Compound  Space group  System  Method  Remark  Result
OH-terminated amorphous SiO2 (4.1 OH nm⁻²)  -  reaction O-H* + RuO4 → O-RuO3(OH)* at a full inhibitor layer of butyl(dimethylamino)dimethylsilane (bound by SiMe2(nBu)(NMe2) + H* → SiC6H15* + C2H7N; 2.1 per nm²), less one molecule per cell,, 1.45 nm² supercell  r2SCAN+rVV10  one patch of a glass that a learned potential made; the slab has a lower form  r_TS(H–O), shortest of 4 reacting contacts 1.08 Å; longest reacting H–O bond distance in the transition-state structure, of 4 1.35 Å; Ru–O distance between the reacting atoms in the transition state 2.24 Å
the gas-phase ion-pair formation e⁻ + SiFBr2 → SiBr2⁺ + F⁻ + e⁻  -  -  CCSD(T)//ωB97X-D3(BJ)  not checked against measurements  0 K thermochemical threshold energy 10.55 eV
Si3N4/Al0.25Ga0.75N stack with interfaces on the polar Al0.25Ga0.75N faces  -  N atom (bonded to 2 Si at 1.70 to 1.72 Å and 1 Al at 1.85 Å; 1.0 Å into the amorphous Si3N4 from the interface at the metal face (0001) of Al0.25Ga0.75N) in a stack  HSE06 hybrid DFT  one small model of the interface  q_IAO(N) in the ground state -1.13 e
CH3CH2CH2CH2 adsorbed on the Ru(0001) surface  -  -  RPBE//rev-vdW-DF2  the same calculation in rev-vdW-DF2 missed its lab check  ΔE_form (ref. CH4(g) and H2(g)) 3.42 eV
Ga dangling bond with two As and one O back-bond near the Al2O3/Ga-terminated GaAs(001) interface  -  0.7 Å inside GaAs from interface 1, the cation-terminated top GaAs (001) surface capped by Al2O3  HSE06 hybrid DFT  one site in one model; shallow levels aren't counted  equilibrium charge state with E_F = E_VBM of GaAs 1 e; stable charge state at the CBM of GaAs -1 e
OH- and H-passivated Si(100)-(2×1) with one of each on every dimer and the OH groups lined up on a single side of the row  -  aniline adsorbed, 10 Pa gas pressure, 1.18 nm² cell  transition-state theory on HSE06-D3(BJ)//r2SCAN+rVV10  not checked against measurements  log10 θ_eq of the intact molecule at 250 °C, neglecting reactions -6.4
non-crystalline In–Ga–Zn oxide with [In]:[Ga]:[Zn] = 2:2:1  -  O atom (bonded to 3 In; 3.28 Å from the defect) at interstitial H (charge +1; as a hydroxyl; nearest metals In at 2.3 Å, In at 2.6 Å, In at 2.7 Å, In at 2.7 Å and Ga at 3.0 Å)  LAK on r2SCAN geometries  such values missed their lab check; a learned potential made the glass; includes a lasting rearrangement of the glass  C_Q (e²qQ/h) of ¹⁷O -3.37 MHz
PtAl  P213  interstitial Cl  RPBE  not checked against measurements; a host atom left its site as it relaxed; may not be converged with the cell's size  formation energy relative to the most stable Cl site in the extreme Pt-rich limit, where a native defect has zero formation energy 2.82 eV; formation energy relative to the most stable Cl site in the extreme Al-rich limit, where a native defect has zero formation energy 3.79 eV; formation energy relative to the most stable Cl site, at the midpoint of the chemical potential range 2.91 eV
fluorite-type PtSn2  -  structure optimized with r2SCAN  LAK + Boltzmann transport with a constant relaxation time  the same calculation in r2SCAN missed its lab check on Hall coefficients for a constant mean free path; the mean Hall coefficient's sign depends on the scattering that is assumed  low-field ordinary Hall constant at 295 K (positive if hole-like) 0.875 ×10⁻¹⁰ m³/C
gaseous O2⁺  -  doublet, cation of: oxygen  ωB97X-D3(BJ)  -  Hirshfeld net atomic charge on each oxygen 0.50 e; spin population (Hirshfeld) of each oxygen atom 0.50
amorphous InGaZnO4  -  O atom (bonded to 1 In, 1 Ga and 2 Zn; 2.48 Å from the defect) at interstitial H (charge -1; as H on metal; nearest metals Zn at 1.7 Å, In at 1.8 Å, Zn at 2.8 Å, In at 2.8 Å and Ga at 2.9 Å)  r2SCAN meta-GGA  such values missed their lab check; a learned potential made the glass; usually not the lowest form at this charge; the sign means little, as η is near 1  C_Q (e²qQ/h) of ¹⁷O -3.11 MHz; η (EFG) 0.93
gallium arsenide GaAs  -  v_As, μ_tot(q = +1) = 0 μB, μ_tot(q = 0) = 1 μB  r2SCAN + one-dimensional multiphonon theory with HSE06 coupling  one charge is never the lowest (negative U); the carrier changes its orbital on the way; such values missed their lab check badly, and real capture can be far faster  direct multiphonon hole capture cross-section at 300 K, charge state 0 1.9e-16 cm²
loss of one H atom from adsorbed CH2NHC to the surface, forming CH2NC* and H*, on Si-terminated CoSi2(111)  -  -  harmonic transition-state theory on r2SCAN+rVV10//rev-vdW-DF2  the same calculation in rev-vdW-DF2 missed its lab check on barriers  log10 of the forward rate coefficient in s⁻¹ at 200 °C -0.5; log10 of the forward rate coefficient in s⁻¹ at 300 °C 1.9; log10 of the forward rate coefficient in s⁻¹ at 400 °C 3.6; base-10 logarithm of the per-site reverse rate constant in s⁻¹ at 300 °C and unit coverages 3.5
the gas-phase reaction CuBr → Cu + Br  -  -  ωB97M-V//PBE0-D3(BJ)  -  bond dissociation enthalpy at 298 K 320.3 kJ/mol; free energy change ΔG for the reaction at 298 K, 1 bar 293 kJ/mol; free energy change ΔG for the reaction at 500 K, 1 bar 273 kJ/mol; free energy change ΔG for the reaction at 700 K, 1 bar 254 kJ/mol
an isolated pair of neutral V and Tc atoms  -  lowest electronic state found, relative to the separate atoms  scalar-relativistic Hartree-Fock  not checked against measurements  interaction energy at a separation of 1.2 Å 37.09 eV; interaction energy at a separation of 1.3 Å 22.96 eV; interaction energy at a separation of 1.4 Å 14.92 eV; interaction energy at a separation of 1.5 Å 10.07 eV; interaction energy at a separation of 1.6 Å 6.989 eV
amorphous Si3N4 with 4.3 NH2 and 4.3 NH per nm², carrying the product of Mo(CO)6 → Mo(CO)5* + CO  -  H2 adsorbed, 1.16 nm² cell  optB88-vdW//r2SCAN+rVV10  not checked against measurements; one patch of a glass that a learned potential made; the slab has a lower form  ΔE_ads for the molecularly adsorbed state (negative = stable) -0.14 eV
gas-phase reaction Al(C2H5)Br2 → Al(CH2)Br2 + CH3  -  -  ωB97M-V//PBE0-D3(BJ)  not checked against measurements  298 K enthalpy of reaction 351.6 kJ/mol
reaction TaBr5* + AlI3* → AlBrI3* + TaBr4* on the Al-terminated Al3Ta(110) surface  -  -  rev-vdW-DF2  further bonds break past the saddle  transition-state Ta–Br bond length for the bond being broken 3.29 Å; d_TS(Br-Al), forming bond 3.10 Å; TS imaginary mode frequency with a frozen slab (absolute value) 42 cm^-1; net Bader charge of the adsorbate at the transition state -3.02 e; ΔE_ZPE‡ for the forward reaction -0.01 eV
N on O's site in amorphous In-Ga oxide (In:Ga = 1:2)  -  mean over sites  r2SCAN meta-GGA  a learned potential made the glass; not checked against measurements, and a related check on crystals missed; a single hole may be bound too weakly  effective two-electron correlation energy (U_eff) 0.05 eV
aqueous conversion of [VOCl(H2O)4]⁺ (distorted octahedral, doublet) to [VOCl(H2O)3]⁺ (square pyramidal, doublet)  -  mass-balanced with liquid-phase water  PBE0-D3(BJ)/SMD//B3LYP-D4 with no outer waters  not checked against measurements  standard Gibbs energy change at 25 °C 8.4 kJ/mol
dissociation of adsorbed CH2NH2 into adsorbed CHNH2 and H on Mo/Si-terminated tetragonal MoSi2(110)  -  -  rev-vdW-DF2  -  transition-state C–H bond length for the bond being broken 1.59 Å; TS imaginary mode frequency with a frozen slab (absolute value) 904 cm^-1; net Bader charge of the adsorbate at the transition state -1.09 e; ΔE_ZPE‡ for the forward reaction -0.15 eV
gallium phosphide GaP  -  Ge_Ga, defect charge of +1  r2SCAN meta-GGA  -  distance of the germanium atom from its nominal lattice position 0.00 Å
W  -  O_i migration, path: the lowest for long-range travel  DFT (PBEsol)  this method missed its lab check  lowest eigenvalue of the saddle-point elastic dipole tensor relative to the orientation-averaged ground state (positive for lattice expansion) -10.0 eV; ΔP_2 (ΔP_1 ≤ ΔP_2 ≤ ΔP_3), principal values of the saddle-point elastic dipole minus the orientation-averaged ground-state dipole, positive = expansive -1.8 eV; largest principal value of the saddle-point elastic dipole tensor relative to the orientationally averaged ground-state dipole tensor (positive for lattice expansion) 8.7 eV
amorphous In-Ga oxide (In:Ga = 3:1)  -  Ga atom (bonded to 4 O at 1.79 to 1.89 Å), defect-free, quenched sample 3  LAK on r2SCAN geometries  such values missed their lab check; a learned potential made the glass  ⁷¹Ga C_Q 19.6 MHz
TS for the gas-phase reaction of SiCl3(CH2CH2CH3) with Si(CH3)(OSiH3)3 to give SiCl2(CH3)(CH2CH2CH3) and SiCl(OSiH3)3  -  singlet path; second reactant: a molecular model of a methyl; surface modeled: a low-k organosilicate  ωB97X-D3(BJ)  -  length of the breaking Si–Cl bond 2.51 Å; Si-Cl Mayer bond order (breaking bond) 0.51; length of the breaking Si–C bond 2.07 Å; Si-C Mayer bond order (breaking bond) 0.60; bond-forming Si···C distance 2.02 Å; Mayer bond order between the bond-forming Si and C atoms 0.75
TiN(111) with a full monolayer of O at the next-layer N lattice sites and 1/3 ML H bonded to O  -  reaction O-H* + Si(nPr)(OMe)3 → O-Si(nPr)(OMe)2* + MeOH (Si(nPr)(OMe)3 = trimethoxy(propyl)silane), 10 Pa gas pressure, 0.93 nm² cell  transition-state theory on rev-vdW-DF2//r2SCAN+rVV10  this method missed its lab check on sticking probabilities; includes a surface proton's move  Arrhenius E_a of the reaction from the adsorbed state at 250 °C 0.90 eV; log10 k_fwd (k_fwd in s⁻¹, adsorbed reactant) at 250 °C 0.8
gaseous Ir(MeCp)(chd)  -  name: (1,3-cyclohexadiene)(methylcyclopentadienyl)iridium  binary-encounter-Bethe (BEB) theory on Hartree-Fock orbitals with an ωB97M-V threshold  not checked against measurements; Hartree-Fock's electronic state may differ from DFT's  electron-impact total ionization cross section (TICS) at 8 eV 0.229 Å²; electron-impact total ionization cross section (TICS) at 10 eV 1.13 Å²; electron-impact total ionization cross section (TICS) at 12 eV 2.85 Å²; electron-impact total ionization cross section (TICS) at 15 eV 6.19 Å²; electron-impact total ionization cross section (TICS) at 20 eV 13.1 Å²; electron-impact total ionization cross section (TICS) at 30 eV 23.3 Å²
elementary step BH2OC(CH3)(CHC(CH3)(O))* → BHOC(CH3)(CHC(CH3)(O))* + H* over the Ir(111) slab  -  -  r2SCAN+rVV10//rev-vdW-DF2  the same calculation in rev-vdW-DF2 missed its lab check; the barrier may be far too high, as the path may not begin at the reactant's lowest pose; an earlier saddle may be higher  forward activation barrier from the adsorbed reactant 0.46 eV; apparent activation barrier, referenced to the gas-phase reactant -2.24 eV
Mo  Im-3m  Rh on Mo's site  r2SCAN meta-GGA  the same calculation in PBEsol missed its lab check  one third of the trace of the isotropic elastic dipole tensor, Tr(P)/3 (positive if the defect expands the lattice) -3.0 eV
indium zinc oxide (amorphous, 1 In per 5 Zn)  -  Zn atom (with a share of the trapped electrons; neighbours O at 1.91, 1.97 and 2.32 Å; nearest metal Zn at 2.48 Å; 4.25 Å from the defect) at interstitial H (charge -1; as a hydroxyl; nearest metals Zn at 2.4 Å, Zn at 2.5 Å, In at 2.6 Å, Zn at 2.7 Å and In at 2.9 Å)  LAK on r2SCAN geometries  such values missed their lab check; a learned potential made the glass; it may ionize in a larger cell; metals trap two of the electrons, and in HSE06 such forms are almost never as stable as charge +1  ⁶⁷Zn quadrupole coupling C_Q (eQV_zz/h) 33.5 MHz; η (EFG) 0.40
substitutional Ti on the Al sublattice at the Σ3 (112)/[1-10] STGB in L1_2 Al3Sc  -  solute concentration at the boundary of 1 atom/1.64 nm²  r2SCAN meta-GGA  not checked against measurements; the host has moments that may be an artifact; the cut leaves faces that lie above the crystal's plain ones  change in Griffith work of interfacial separation per solute atom (Rice-Wang, negative if embrittling), solute at the energetically preferred site on either fracture surface 0.38 eV; ΔW_sep per unit area with the solute on its preferred fracture surface, at the most stable site 0.04 J m⁻²; E_seg^FS (substitutional in bulk Al3Sc → lowest-energy site on either fracture surface, negative = bound) -0.87 eV
oxygen vacancy in amorphous In–Ga–Zn–O (In:Ga:Zn = 10:1:1)  -  electron chemical potential at the CBM, ½O2 as the reservoir  HSE06 (relaxed in HSE06)  a learned potential made the glass; not checked against measurements  standard deviation across samples of the minimum formation energy over all sites, charge +2 0.22 eV; standard deviation across samples of the minimum formation energy over all sites, charge 0 0.23 eV